DFT results

PET-OMat-S (machine-learned potential) gives HfZrAl2N4 [P2/m, No. 10] a volume of 10.5 Å³/atom. WC predicts that the rocksalt barium selenide(001) surface (6.6 Å thick layer) has an ionization potential of 4.23 eV. Measurements on BaSe (cubic, Fm-3m) find an ionisation energy of 4.7 eV (298 K, photoelectric threshold). DFT-LDA gives Bi substituting for Te (Bi_Te) (site 1 of 4) in Cd5STe4 [Cm, No. 8] (1 out of 12) (remark: doubtful: the moment doesn't fit the electron count, so bands are partly filled on this k-mesh) a net spin moment of the cell of 0.555 μB and a largest spin moment on one atom of 0.085 μB. PET-OMat-S (machine-learned potential) predicts that Ni3Sn2Sb2 [C2/m] has a shear modulus (Hill average) of 39.70 GPa and a Young's modulus (Hill average) of 105.0 GPa. r2SCAN+rVV10 predicts that the Nb3B2(100) surface [P4/mbm, No. 127] (12.4 Å thick layer) has a work function of 3.94 eV. Experimentally, Nb3B2 (P4/mbm) has a work function of 3.37 eV (298 K). r2SCAN meta-GGA predicts that the pyrite iron diselenide(001) surface (8.6 Å thick layer) (remark: doubtful) has an electron affinity of 4.36 eV. r2SCAN+rVV10 predicts that the Fe4Ni(110) surface [I4/m, No. 87] (13.5 Å thick layer) has a density of states within about 0.2 eV of the Fermi level of 0.760 states/eV per atom, a spin polarisation near the Fermi level of -65.15 % and a largest spin moment on one atom of 3.193 μB. DFT (PBE) gives the (11-20) surface of PdAu [P-6m2] (8.4 Å film) a computed band gap of 0.00 eV.